| Formula | System | Theory | Remark | Result |
|---|---|---|---|---|
| amorphous SiO2 film surface with an areal OH density of 4.1/nm² | reaction O-H* + B2H6 → O-BH2* + BH3* + H2 (with further changes of bonds), 1.45 nm² cell, gas at 10 Pa | transition-state theory on ωB97M-V//r²SCAN+rVV10 | not checked against measurements; one patch of a glass that a learned potential made; other bonds change too; the slab has a lower form | log10 of the first-order rate constant for desorption of the gaseous product in s⁻¹ at 250 °C 12.9 |
| a-Si3N4 with 4.3 NH2/nm² and 4.3 NH/nm² | reaction N-H* + Ru(EtCp)2 → N-Ru(EtCp)* + EtCpH (Ru(EtCp)2 = bis(ethylcyclopentadienyl)ruthenium) at a full inhibitor layer of acetylacetone (enol) (bound by Hacac + NH2* → C5H7O2* + NH3; 3.4 per nm²), less one molecule per cell,, 1.16 nm² cell, gas at 10 Pa | transition-state theory on r²SCAN+rVV10 | not checked against measurements; its edge-sharing tetrahedra may be unusually reactive; one patch of a glass that a learned potential made; the slab has a lower form; with estimated vibrations | log10 of the first-order rate constant for desorption of the gaseous product in s⁻¹ at 250 °C 12.5; log10 of the fraction of impinging molecules that react at 250 °C -29.6 |